DFT results

anticotunnite Li2S by HISS -> computed band gap 5.4 eV